Calculated properties

| crystal | space group | theory | result |
|---|---|---|---|
| Si2N3H | Cmc2_1 | PBE | crystallographic density D_x 2.67 g/cc; energy relative to the most stable decomposition products -19 meV/atom; cohesive energy (E_coh) 5.46 eV per atom |
| Bi4Al3I13 | Cm | r2SCAN+D4 | crystallographic density D_x 4.92 g/cc |
| TiVC2 | P63/mmc | r²SCAN | crystallographic density D_x 5.37 g/cc; energy relative to the most stable decomposition products 85 meV/atom; cohesive energy (E_coh) 6.85 eV per atom; N(E_F) 0.48 per eV per atom |
| Lu2NiBC2 | P4/nmm | r²SCAN | crystallographic density D_x 9.82 g/cc; energy relative to the most stable decomposition products 101 meV/atom; cohesive energy (E_coh) 6.30 eV per atom; N(E_F) 0.44 per eV per atom |